Computed values

We ran r²SCAN on NdB2C (P4_2/mbc, No. 135) and found that its plasma energy in r2SCAN is 2.47 eV, its phonon-limited resistivity at 77 K by Ziman's formula in r2SCAN is 5.15 μΩ cm, its Drude lifetime of the electrons at 300 K in r2SCAN is 13.3 fs, its rise of the phonon-limited resistivity with temperature at 300 K is 0.481 % per K, its ratio of the highest to the lowest resistivity by direction in r2SCAN is 2.66 and its phonon-limited resistivity at 300 K along the best direction in r2SCAN is 35.16 μΩ cm.
We ran the bands' velocities (r2SCAN, with PBEsol's spin-orbit correction) on Hf2TaBe2Ge2 (Immm) (spin-orbit: if heavy) and found that its plasma energy in r2SCAN is 3.59 eV.